Crystal & Symmetry & System & Theory & Remark & Ionisation potential from a semi-local functional [eV] & Electron affinity at the semilocal level [eV] \\
\hline
Pb2Sb3O9Cl & R-3 & (0001) surface & r2SCAN+rVV10 & - & 7.75 & 4.84 \\
Bi$_2$CaO$_6$(0001) surface & No. 162 & atoms: as cut & r2SCAN+rVV10 & - & 4.11 & 2.50 \\
BrCl$_2$In(111) surface & No. 70 & atoms: as cut & r2SCAN+rVV10 & - & 8.13 & 4.61 \\
AgK$_2$NbS$_4$(001) surface & No. 70 & against: InP & r2SCAN+rVV10 & about 0.7 eV less on a face of like energy & 5.14 & 2.74 \\
HfO$_6$SmTa(201) surface & No. 19 & against: GaAs & DFT (r2SCAN) & about 0.9 eV more on a face of like energy; 4f levels left out & 6.62 & 1.88 \\
As$_2$Li$_2$O$_{10}$SnTi(001) surface & No. 11 & against: Si & r2SCAN+rVV10 & from the mean of two faces 0.6 eV apart; about 1.2 eV more on a face of like energy & 7.07 & 3.58 \\
F$_4$Hg$_2$O$_3$S(100) surface & No. 14 & - & r2SCAN+rVV10 & - & 8.38 & 6.83 \\
NiO$_6$V$_2$(001) surface & No. 12 & - & r2SCAN+rVV10 & - & 6.78 & 4.86 \\
Al$_2$Se$_3$(010) surface & No. 9 & - & DFT (r2SCAN) & - & 5.93 & 3.32 \\
CsCu$_2$S$_4$V(010) surface & No. 40 & - & r2SCAN+rVV10 & - & 4.14 & 2.84 \\
AlGaGe$_2$Se$_2$(0001) surface & No. 160 & against: TiO2 & r2SCAN+rVV10 & from the mean of two unlike faces & 4.88 & 3.90 \\
Cs2Ag2TeS & Pmma & (001) surface & r2SCAN+rVV10 & - & 1.61 & 0.23 \\